crystal	space group	case	theory	result
V2WMo2(0001) surface	R-3m	17.7-Å-thick slab	r2SCAN	vacuum work function 3.90 eV
Hg2SeTe	R3m	substitutional Li on the Hg site (site 1 of 8), 12.5% Li substitution	SCAN	computed gap between the highest occupied and lowest unoccupied levels 0.000 eV